Calculations on the (110) face of In2Cr3O8 (space group C2/m) (terminated by O over O and In) with DFT (r2SCAN) yield an outer atoms move out from slab middle (O) of 0.05 Å.

Calculations on the (01-12) face of Cu2NiMn3O8 (space group R-3m) (terminated by a half-occupied layer of Cu over 2 O, from the bulk band edges) with hybrid DFT (HSE06) yield an electron affinity of 4.37 eV.

With hybrid DFT (HSE06), we obtain for an arsenic monovacancy (V_As) in chalcopyrite InAlAs2 (space group I-42d) (remark: further charges may be stable) a transition level above valence band (+3/+1) of 0.10 eV, a transition level below conduction band (+3/+1) of 1.54 eV, a transition level above valence band (+1/-1) of 1.25 eV and a transition level below conduction band (+1/-1) of 0.39 eV.

With DFT (r2SCAN), we obtain for a neutral lanthanum monovacancy (V_La) in orthorhombic lanthanum indate (space group Pnma) (La-rich) a defect formation energy of 12.80 eV.

Calculations on a phosphorus monovacancy (V_P) in CuPt-ordered In2AsP with r2SCAN+rVV10 with HSE06 band edges yield a zero phonon line (hole capture at charge 0) of 0.54 eV, a relaxation energy (hole capture at charge 0) of 0.35 eV, a mean phonon energy (hole capture at charge 0) of 13 meV, a lower bound on the Huang Rhys factor (hole capture at charge 0) of 27.2 and a classical barrier to nonradiative capture (hole capture at charge 0) of 0.03 eV.

With r2SCAN with HSE06 band edges, we obtain for a lanthanum monovacancy (V_La) in scheelite lanthanum niobate (remark: further charges may be stable) a transition level above valence band (-2/-3) of 1.50 eV and a transition level below conduction band (-2/-3) of 4.27 eV.

With DFT (r2SCAN), we obtain for Bi5Fe2O12 (space group C2/m) a net moment of 0.00 μB/atom.

With r2SCAN with HSE06 band edges, we obtain for Yb on In's site in InNbO4 (space group P2/c) a unpaired electrons (charge 0) of 1 and a unpaired electrons (charge -1) of 0.00.

With hybrid DFT (HSE06), we obtain for As on N's site next to Li on Ga's site in wurtzite GaN (space group P63mc) (remark: As_N–Li_Ga can rearrange into a lower defect) a net spin moment (charge +1) of 1 μB, a net spin moment (charge 0) of 0 μB, a net spin moment (charge -1) of 1 μB and a net spin moment (charge -2) of 0 μB.

With DFT (r2SCAN), we obtain for the (0001) face of beryllium oxide (space group P63/m) (terminated by BeO over BeO) an empty surface states below conduction bottom of 0.44 eV and a tensile surface stress averaged over directions of -0.2 N/m.

With r2SCAN+rVV10, we obtain for a randomly substituted solid solution of Sr2.667Ca0.333SiO (space group Pnma) a volume of 24.8 Å³/atom.

Calculations on a defect pair of zirconium replacing scandium and zirconium replacing scandium (Zr_Sc–Zr_Sc) in cubic scandium oxide (space group Ia-3) with hybrid DFT (HSE06) (remark: shallow levels aren't counted) yield a highest stable charge of 2 e and a lowest stable charge of -2 e.